cubic rubidium lead iodide (Pm-3m) | r2SCAN+rVV10 | formation energy -1.05 eV atom⁻¹
BaZnIn3 (I4mm) | r2SCAN | formation energy -0.48 eV atom⁻¹
cubic Cs2LiScI6 (Fm-3m) | r2SCAN+rVV10 | formation energy -1.59 eV atom⁻¹
cubic Rb2SiF6 (rubidium hexafluorosilicate) (Fm-3m) | r2SCAN | formation energy -3.42 eV atom⁻¹ [observed: formation enthalpy -678.4 kcal/mol (298 K)]
hexagonal RhBe3 (P6_3/mmc) | r2SCAN | formation energy -0.46 eV atom⁻¹
rhombohedral KSbSe2 (R-3m) | r2SCAN+rVV10 | formation energy -0.79 eV atom⁻¹
cubic CaSnF6 (Fm-3m) | r2SCAN | formation energy -3.32 eV atom⁻¹
Nb3Tl (Pm-3n) | PBEsol | formation energy 0.14 eV atom⁻¹
rhombohedral Ba2BiBr (R-3m) | r2SCAN+rVV10 | formation energy -1.70 eV atom⁻¹
cubic zinc hexafluorozirconate | r2SCAN | formation energy -3.48 eV atom⁻¹
rhombohedral KScO2 (R-3m) | r2SCAN | formation energy -3.02 eV atom⁻¹
MgZrF6 (Fm-3m) | PBEsol | formation energy -3.69 eV atom⁻¹
cubic Cr3Si (trichromium silicide) (Pm-3n) | PBEsol | formation energy -0.40 eV atom⁻¹ [observed: formation enthalpy -30 kcal/mol (298 K)]
cubic Cs3CoF6 (Fm-3m) | r2SCAN | formation energy -2.74 eV atom⁻¹
hexagonal TaBeB (P-6m2) | r2SCAN | formation energy -0.73 eV atom⁻¹
hexagonal SrAgP (P6_3/mmc) | r2SCAN | formation energy -0.89 eV atom⁻¹